Simulation summary

Crystal; Space group; Functional; Remark; Formation energy [eV atom⁻¹]
monoclinic Sn6Ge7Pb3; Pm; TPSS; doubtful: it includes the strain energy of another functional's geometry; 0.18